DFT results

Formula & Symmetry & Theory & Result \\
\hline
Cs$_2$SiI$_6$ & Fm$\bar{3}$m & HSE06 under pressure (with r²SCAN+rVV10's cells and pressures) & volume deformation potential a$_V$ of the HSE06 gap 3.21 eV; volume deformation potential a$_V$ of the smallest direct HSE06 gap 3.21 eV \\
Tl$_2$BrCl & R$\bar{3}$m & HSE06 under pressure (with r²SCAN+rVV10's cells and pressures) & volume deformation potential a$_V$ of the HSE06 gap 4.50 eV; volume deformation potential a$_V$ of the smallest direct HSE06 gap 4.50 eV \\
TlCuHfSe$_3$ & Cmcm & HSE06 under pressure (with r²SCAN's cells and pressures) & volume deformation potential a$_V$ of the HSE06 gap 0.23 eV; volume deformation potential a$_V$ of the smallest direct HSE06 gap 0.27 eV; abs(∂E$_g$/∂ln V) (HSE06) 0.23 eV \\
AgAuF4 & C2/m & HSE06 under pressure (with r²SCAN's cells and pressures) & volume deformation potential a$_V$ of the HSE06 gap 4.04 eV; volume deformation potential a$_V$ of the smallest direct HSE06 gap 3.59 eV \\
K$_2$NaSe$_2$Br & P6$_3$/mmc & HSE06 under pressure (with r²SCAN+rVV10's cells and pressures) & volume deformation potential a$_V$ of the HSE06 gap -0.74 eV; volume deformation potential a$_V$ of the smallest direct HSE06 gap -0.74 eV \\
K$_2$CdSn & Cmcm & HSE06 under pressure (with r²SCAN's cells and pressures) & volume deformation potential a$_V$ of the HSE06 gap 0.75 eV; volume deformation potential a$_V$ of the smallest direct HSE06 gap 0.21 eV \\
TlPt2Se3 & P-3m1 & HSE06 under pressure (with r²SCAN's cells and pressures) & volume deformation potential a$_V$ of the HSE06 gap 8.46 eV; volume deformation potential a$_V$ of the smallest direct HSE06 gap 4.49 eV; abs(∂E$_g$/∂ln V) (HSE06) 8.46 eV \\
CsKTe & Pbca & HSE06, on r²SCAN's cells & volume deformation potential a$_V$ of the HSE06 gap -1.53 eV; dE_g/dP (HSE06) 145.6 meV per GPa \\
cubic Cl6Na2Pt & Fm-3m, #225 & HSE06 under pressure (with r²SCAN+rVV10's cells and pressures) & volume deformation potential a$_V$ of the HSE06 gap 2.07 eV; volume deformation potential a$_V$ of the smallest direct HSE06 gap 2.07 eV \\
Cs$_2$CuAuO$_2$ & Fmmm & HSE06 under pressure (with r²SCAN's cells and pressures) & volume deformation potential a$_V$ of the HSE06 gap 1.08 eV; volume deformation potential a$_V$ of the smallest direct HSE06 gap 1.08 eV \\
TlBSe3 & Cc & HSE06 under pressure (with r²SCAN's cells and pressures) & volume deformation potential a$_V$ of the HSE06 gap 1.94 eV; volume deformation potential a$_V$ of the smallest direct HSE06 gap 0.99 eV; abs(∂E$_g$/∂ln V) (HSE06) 1.94 eV \\
Cd$_2$AuScTe$_4$ & R$\bar{3}$m & HSE06 under pressure (with r²SCAN's cells and pressures) & volume deformation potential a$_V$ of the HSE06 gap 3.35 eV \\
RbNaS & P4/nmm & HSE06 under pressure (with r²SCAN+rVV10's cells and pressures) & volume deformation potential a$_V$ of the HSE06 gap -4.21 eV; volume deformation potential a$_V$ of the smallest direct HSE06 gap -4.55 eV \\
Ba$_3$AlSb$_3$ & Cmce & HSE06, on r²SCAN+rVV10's cells & volume deformation potential a$_V$ of the HSE06 gap 1.36 eV; dE_g/dP (HSE06) -39.3 meV per GPa \\
anti-PbCl2-type Cs$_2$Se & - & HSE06 under pressure (with r²SCAN+rVV10's cells and pressures) & volume deformation potential a$_V$ of the HSE06 gap -2.89 eV; volume deformation potential a$_V$ of the smallest direct HSE06 gap -3.80 eV \\